[PBEsol at r2SCAN's lattice] zinc-blende gallium(III) phosphide in F4̄3m, #216, Be_Ga center, -1 charge state, T_d symmetry: average distance between the defect Be and its 4 neighbouring P atoms in a supercell of 64 lattice sites sampled at a single k-point = 2.206 Å